DFT results

## V2Mn3Al (Cmmm)
rVV10 results
remark: doubtful
density of states within about 0.2 eV of the Fermi level: 0.624 states/eV per atom
spin polarisation near the Fermi level: -62.95 %
largest spin moment on one atom: 1.585 μB

## Li3MgAl4 (P-4m2)
r2SCAN meta-GGA results
density: 1.896 g/cm³
mean distance to the nearest neighbour: 2.784 Å
lattice constant a: 4.323 Å
lattice constant c: 7.170 Å
mean distance from the Al site to its 10 nearest neighbours: 2.858 Å

## tetragonal MgLi₂TiS₄ (I4̄2m)
HSE06 hybrid DFT results
formation energy: -1.44 eV per atom

## CrRh6Au (P4/mmm)
r2SCAN meta-GGA results
magnetic moment: 0.10 μB per atom